GePb4Se2Te3 (I4mm) was studied in PET-OMat-S (machine-learned potential), where its lowest Γ-point phonon frequency excluding acoustic modes (imaginary reported as negative) equals -99.99 cm⁻¹. Cu8Ge (I4/mmm) was studied in PET-OMat-S (machine-learned potential), where its lowest Γ-point phonon frequency excluding acoustic modes (imaginary reported as negative) equals 122.4 cm⁻¹. Within PBEsol, CaPd3Si2 (P6/mmm) is found to have an electronic DOS in a window of about ±0.2 eV centered on the Fermi energy of 0.542 states/eV per atom, a G_VRH of 56.06 GPa, a Hill Young's modulus EH of 147.6 GPa, a c11 of 180.4 GPa, a c12 of 83.98 GPa and a c13 of 110.5 GPa. Within evGW0@r2SCAN, Nb3VO8F4 (Pmm2) is found to have a theoretical smallest valence-to-conduction band gap at the same k-point of 3.693 eV.